{"compound": "hexagonal lanthanum palladium arsenide (LaPdAs)", "space_group": "P6₃/mmc", "method": "DFT (r2SCAN)", "a [Å]": 4.405, "lattice constant c [Å]": 8.013}